Simulation summary

Formula, Space group, System, Theory, Result
Ta2NbN3, P-62c, "Zr substituting for Ta (6-fold site), 1 in 12", GGA-PBEsol, electronic density of states near the Fermi level (within about 0.4 eV) 0.098 states/eV per atom
ilmenite cadmium metastannate, -, -, r²SCAN, volume per atom 13.0 Å3/atom